Calculated properties

LuScC$_3$N$_6$ (space group Cm) by TASK → mean electron effective mass 1.08 electron masses
Ca2Pd6Ga (space group C2/m) by rev-vdW-DF2 → calculated band gap 0.00 eV